First-principles data

## vacancy on the C site near the SiO2-on-4H-SiC(1-100) interface, in 4H-SiC, d = 1.2 Å from interface 2, site CN = 4 (Si)
HSE06 results
remark: one site in one model; not converged with the cell's size; this method missed its lab check
E(+2/0) − EV in terms of the 4H-SiC valence band edge: 1.34 eV
EC − ε(+2/0) of 4H-SiC: 1.79 eV
defect level (+2/0) above EV of a-SiO2: 3.84 eV
thermodynamic transition level (+2/0), energy below the conduction band minimum of amorphous SiO2: 3.63 eV

## interstitial C atom close to the interface between Al2O3 and 4H-SiC(0001), 1.0 Å into the amorphous Al2O3 from interface 1, the Si face, (0001), of 4H-SiC against Al2O3, bonded to 1 O + 1 Si at charge +2, bonded to 1 Al + 1 H + 1 O + 1 Si at charge -2
HSE06 results
remark: one site in one model; includes a wider rearrangement of the stack; this method missed its lab check
E(+2/+1) − EV in terms of the 4H-SiC valence band edge: 1.10 eV
EC − ε(+2/+1) of 4H-SiC: 2.04 eV
defect level (+2/+1) above EV of a-Al2O3: 2.81 eV
thermodynamic transition level (+2/+1), energy below the conduction band minimum of amorphous Al2O3: 2.63 eV
E(+1/0) − EV in terms of the 4H-SiC valence band edge: 1.58 eV
EC − ε(+1/0) of 4H-SiC: 1.56 eV